clean Si(001)-(2×1) with a single substitutional Ge in the top layer, at the nearest equivalent site not directly bonded to the reaction site, reaction GeH4(g) → GeH3* + H* (dissociative adsorption) at the two atoms of one dimer (bare Si and bare Si), lateral cell area of 2.36 nm² by transition-state theory on HSE06-D3(BJ)//r²SCAN+rVV10 (remark: r2SCAN+rVV10 missed its lab check on barriers) => log10 of the rate of crossing the barrier in s⁻¹ (from the gas at 1 Torr, per free site, 400 °C) 3.8, log10 of the rate of crossing the barrier in s⁻¹ (from the gas at 1 Torr, per free site, 600 °C) 3.6, log10 of the rate of crossing the barrier in s⁻¹ (from the gas at 1 Torr, per free site, 800 °C) 3.6, log10 of the rate of crossing the barrier in s⁻¹ (from the gas at 1 Torr, per free site, 1000 °C) 3.6, log10 of the rate constant of crossing the barrier in s⁻¹ (from the adsorbed state, 400 °C) 9.0, log10 of the rate constant of crossing the barrier in s⁻¹ (from the adsorbed state, 600 °C) 9.8
(110) face of silicon capped with hydrogen atoms, reaction SiCl4(g) + H* → SiCl3* + HCl(g) (exchange with a surface group; the two bonds swap partners) at a surface Si atom, lateral cell area of 1.25 nm² by transition-state theory on HSE06-D3(BJ)//r²SCAN+rVV10 (remark: not checked against measurements; another reaction may be faster) => log10 of the rate of crossing the barrier in s⁻¹ (from the gas at 1 Torr, per free site, 400 °C) -15.1, log10 of the rate of crossing the barrier in s⁻¹ (from the gas at 1 Torr, per free site, 600 °C) -11.0, log10 of the rate of crossing the barrier in s⁻¹ (from the gas at 1 Torr, per free site, 800 °C) -8.4, log10 of the rate of crossing the barrier in s⁻¹ (from the gas at 1 Torr, per free site, 1000 °C) -6.6, log10 of the rate constant of crossing the barrier in s⁻¹ (from the adsorbed state, 400 °C) -7.1, log10 of the rate constant of crossing the barrier in s⁻¹ (from the adsorbed state, 600 °C) -2.5
α-cristobalite SiO<sub>2</sub>(101) with 4.9 single Si-OH groups per nm², reaction O-WF5* + H2O → O-WF4(OH)* + HF (co-reactant's ligand exchange; following O-H* + WF6 → O-WF5* + HF; the grafted W is bonded to one O of the surface), lateral cell area of 1.63 nm² by transition-state theory on ωB97M-V//r²SCAN+rVV10 (remark: r2SCAN+rVV10 missed its lab check on barriers) => log10 of the rate of crossing the barrier in s⁻¹ (from the gas at 1 Torr, per free site, 100 °C) -2.3, log10 of the rate of crossing the barrier in s⁻¹ (from the gas at 1 Torr, per free site, 200 °C) -1.8, log10 of the rate of crossing the barrier in s⁻¹ (from the gas at 1 Torr, per free site, 300 °C) -1.5, log10 of the rate of crossing the barrier in s⁻¹ (from the gas at 1 Torr, per free site, 400 °C) -1.3, log10 of the rate constant of crossing the barrier in s⁻¹ (from the adsorbed state, 100 °C) 0.4, log10 of the rate constant of crossing the barrier in s⁻¹ (from the adsorbed state, 200 °C) 2.6
amorphous form of AlOF, ligand transfer F* + SiCl4 → Cl* + SiFCl3, which hands Cl to a top Al atom (originally bonded to 4 F and 2 O), A = 1.39 nm² per surface cell by transition-state theory on ωB97M-V//r²SCAN+rVV10 (remark: r2SCAN+rVV10 missed its lab check on barriers; a lower path may exist; one site of one small amorphous model; the starting site has a lower form) => log10 of the rate of crossing the barrier in s⁻¹ (from the gas at 1 Torr, per free site, 150 °C) -7.8, log10 of the rate of crossing the barrier in s⁻¹ (from the gas at 1 Torr, per free site, 250 °C) -6.2, log10 of the rate of crossing the barrier in s⁻¹ (from the gas at 1 Torr, per free site, 350 °C) -5.0, log10 of the rate constant of crossing the barrier in s⁻¹ (from the adsorbed state, 150 °C) -2.7, log10 of the rate constant of crossing the barrier in s⁻¹ (from the adsorbed state, 250 °C) 0.0, log10 of the rate constant of crossing the barrier in s⁻¹ (from the adsorbed state, 350 °C) 1.8
(0001)-oriented 4H-SiC in which every outermost silicon atom carries one hydrogen atom, etch step (*C)3SiH + CH3(g) → (*C)3Si• + CH4(g) (CH3• taking H), 0.98 nm² slab model by transition-state theory on RPBE//r²SCAN+rVV10 (remark: r2SCAN+rVV10 missed its lab check on barriers; on the hexagonally stacked one of this polytype's two terraces; semilocal DFT tends to lower or remove radicals' barriers) => log10 of the rate of crossing the barrier in s⁻¹ (from the gas at 1 Torr, per free site, 25 °C) 0.6, log10 of the rate of crossing the barrier in s⁻¹ (from the gas at 1 Torr, per free site, 250 °C) 2.3, log10 of the rate of crossing the barrier in s⁻¹ (from the gas at 1 Torr, per free site, 600 °C) 3.3
clean tetragonal SrTiO<sub>3</sub>(001) with TiO<sub>2</sub> as the outermost layer, etch step CF4(g) → CF2 (on 1 O) + 2 F (each on 1 Ti) (CF4 breaking its C-F bond), A = 1.21 nm² per surface cell by transition-state theory on rev-vdW-DF2//r²SCAN+rVV10 (remark: not checked against measurements) => log10 of the rate of crossing the barrier in s⁻¹ (from the gas at 1 Torr, per free site, 25 °C) -28.0, log10 of the rate of crossing the barrier in s⁻¹ (from the gas at 1 Torr, per free site, 250 °C) -15.3, log10 of the rate of crossing the barrier in s⁻¹ (from the gas at 1 Torr, per free site, 600 °C) -8.2, log10 of the rate constant of crossing the barrier in s⁻¹ (from the adsorbed state, 25 °C) -20.6, log10 of the rate constant of crossing the barrier in s⁻¹ (from the adsorbed state, 250 °C) -6.8
hydrogen-passivated Ge(100)-2×1 surface with one hydrogen atom on each dimer atom, etch step (*Ge)2(*GeH)GeH + HBr(g) → (*Ge)2(*GeH)GeBr + H2(g) (HBr replacing H), 1.28 nm² slab model by transition-state theory on HSE06-D3(BJ)//r²SCAN+rVV10 (remark: r2SCAN+rVV10 missed its lab check on barriers; a lower path may exist) => log10 of the rate of crossing the barrier in s⁻¹ (from the gas at 1 Torr, per free site, 25 °C) -11.4, log10 of the rate of crossing the barrier in s⁻¹ (from the gas at 1 Torr, per free site, 250 °C) -5.0, log10 of the rate of crossing the barrier in s⁻¹ (from the gas at 1 Torr, per free site, 600 °C) -1.5, log10 of the rate constant of crossing the barrier in s⁻¹ (from the adsorbed state, 25 °C) -6.4, log10 of the rate constant of crossing the barrier in s⁻¹ (from the adsorbed state, 250 °C) 1.8, log10 of the rate constant of crossing the barrier in s⁻¹ (from the adsorbed state, 600 °C) 6.2
unpassivated, adsorbate-free Ge(001) surface, 2×1, reaction GeH4(g) → GeH3* + H* (dissociative adsorption; GeH3 goes to the Sn atom and H to the Ge atom) at neighbouring atoms of two dimers in one row (bare Ge and bare Sn), lateral cell area of 2.56 nm² by transition-state theory on rev-vdW-DF2//r²SCAN+rVV10 (remark: r2SCAN+rVV10 missed its lab check on barriers) => log10 of the rate of crossing the barrier in s⁻¹ (from the gas at 1 Torr, per free site, 300 °C) -0.9, log10 of the rate of crossing the barrier in s⁻¹ (from the gas at 1 Torr, per free site, 400 °C) -0.3, log10 of the rate of crossing the barrier in s⁻¹ (from the gas at 1 Torr, per free site, 500 °C) 0.1, log10 of the rate constant of crossing the barrier in s⁻¹ (from the adsorbed state, 300 °C) 6.4, log10 of the rate constant of crossing the barrier in s⁻¹ (from the adsorbed state, 400 °C) 7.2, log10 of the rate constant of crossing the barrier in s⁻¹ (from the adsorbed state, 500 °C) 7.9
adsorbate-free amorphous HfO<sub>2</sub>, etch step *Hf + *OH + HCl(g) → *Hf-Cl + H2O(g) (HCl turning OH into H2O; once the site has reacted with 1 HCl), A = 1.19 nm² per surface cell by transition-state theory on ωB97M-V//r²SCAN+rVV10 (remark: not checked against measurements; a barrierless path may exist; one patch of a glass that a learned potential made; the products lie above the transition state) => log10 of the rate of crossing the barrier in s⁻¹ (from the gas at 1 Torr, per free site, 25 °C) 0.1, log10 of the rate of crossing the barrier in s⁻¹ (from the gas at 1 Torr, per free site, 250 °C) 1.2, log10 of the rate of crossing the barrier in s⁻¹ (from the gas at 1 Torr, per free site, 600 °C) 1.8, log10 of the rate constant of crossing the barrier in s⁻¹ (from the adsorbed state, 25 °C) 1.8, log10 of the rate constant of crossing the barrier in s⁻¹ (from the adsorbed state, 250 °C) 6.1, log10 of the rate constant of crossing the barrier in s⁻¹ (from the adsorbed state, 600 °C) 8.3